DFT results

Zn3HgSe4 (Fmm2), Amm2 order by SevenNet-0 (machine-learned potential) -> ΔE_f -0.58 eV atom⁻¹
In6S2OSe6 (Imm2) by DFT-LDA (remark: doubtful: it includes the strain energy of another functional's geometry) -> ΔE_f -0.60 eV atom⁻¹
In2AlP2As (Cm) by optB88-vdW (remark: doubtful: it includes the strain energy of another functional's geometry) -> ΔE_f -0.37 eV atom⁻¹
CO2 (carbon dioxide) (P42/mnm), started as P42/mnm by GAM (remark: doubtful: it includes the strain energy of another functional's geometry) -> ΔE_f -1.30 eV atom⁻¹
CsPbIBr2 (Cmc21) by PET-OMat-S (machine-learned potential) -> ΔE_f -1.36 eV atom⁻¹
Sc3SnN2 (P63/mmc) by r²SCAN+D3(BJ) -> ΔE_f -1.77 eV atom⁻¹
Cs3Ag3As2 (R-3m) by MACE-MPA-0 (machine-learned potential) -> ΔE_f -0.36 eV atom⁻¹
Hf3ZrO8 (P-42m) by SevenNet-0 (machine-learned potential) -> ΔE_f -3.49 eV atom⁻¹
ordered Cs0.5Li0.5O4Br0.5Cl0.5 (R3m) by MACE-MPA-0+D3(BJ) (machine-learned potential) -> ΔE_f -0.73 eV atom⁻¹
HfTaV2C4 (C2/m) by PET-OMat-S (machine-learned potential) -> ΔE_f -0.60 eV atom⁻¹
Ta3In2S6 (R32) by r²SCAN (remark: doubtful: this method may have relaxed the cell to another structure than the given one) -> ΔE_f -1.09 eV atom⁻¹
Zn3P2O8 (Cmce) by r²SCAN -> ΔE_f -2.13 eV atom⁻¹; vs lab value: Zn3P2O8 (phase not stated): formation enthalpy = -2892 kJ/mol (298 K)
ordered Mg0.125Cd0.5Zn0.375S (P3m1) by GGA-PBEsol -> ΔE_f -0.76 eV atom⁻¹
Nb4VCo5 (P4/mmm) by MACE-MPA-0 (machine-learned potential) -> ΔE_f -0.09 eV atom⁻¹
Zr4FeCo (I422) by PET-OMat-S (machine-learned potential) -> ΔE_f -0.20 eV atom⁻¹
W2PtCo2Si4 (P3m1) by SCAN (remark: doubtful: it includes the strain energy of another functional's geometry) -> ΔE_f -0.15 eV atom⁻¹
Ti3Co2Au3 (P-62m) by HSE (remark: doubtful: it includes the strain energy of another functional's geometry) -> ΔE_f -0.29 eV atom⁻¹
Fe5Sn (P-3m1) by GGA-PBEsol -> ΔE_f 0.03 eV atom⁻¹
Sc3SbTe2 (C2/m), C2/m order by vdW-DF2 (remark: doubtful: it includes the strain energy of another functional's geometry) -> ΔE_f -0.97 eV atom⁻¹
Zr3GeP (P-1) by PET-OMAD-S (machine-learned potential) -> ΔE_f -0.94 eV atom⁻¹
Zr2TiGe2 (P4/mbm) by OFR2 -> ΔE_f -0.81 eV atom⁻¹
Pt6CoSi7 (P4/mmm) by AM05 (remark: doubtful: it includes the strain energy of another functional's geometry) -> ΔE_f -0.35 eV atom⁻¹
Ba6MgAg (I4/mmm) by PET-OMat-S (machine-learned potential) -> ΔE_f -0.06 eV atom⁻¹
BaLuTe2H (P4/mmm) by r²SCAN -> ΔE_f -1.45 eV atom⁻¹